Simulation summary

2-atom Al cluster on θ-TaN(0001) with a full layer of NH in the sites of the next N, putative global minimum, unreacted with the surface by r2SCAN+rVV10 (remark: this method missed its lab check; the program warned about an electronic state; the slab's magnetism may be an artefact; an idealized termination) => Eb/n relative to isolated adatoms (positive = attractive) -0.36 eV, E_detach (one atom to an isolated adatom) -0.71 eV, energy per atom relative to the bulk metal 0.09 eV, per-atom atomisation energy of the adsorbed cluster into gas-phase atoms, leaving the clean slab 3.65 eV
a free-standing (001) film of 8 cation layers cut from polar orthorhombic (Pca21) Hf0.5Zr0.5O2, polar axis c, Hf and Zr in alternate planes, with 2 × (O replaced by 2 F) on each face per 26 Å² cell, faces named by its polarization as cut by HSE06 on r2SCAN+rVV10 geometries (remark: not checked against measurements; the film left that phase as it relaxed, and what it became depends on the search) => slab excess energy over the bulk crystal and isolated HF and H2O at 0 K, divided by the combined area of both faces -1.583 J/m^2, E_form referenced to monoclinic P21/c bulk and free molecular HF and H2O at 0 K -259.5 meV per cation, electron potential energy in vacuum outside the positive polar surface minus that outside the negative one 0.00 eV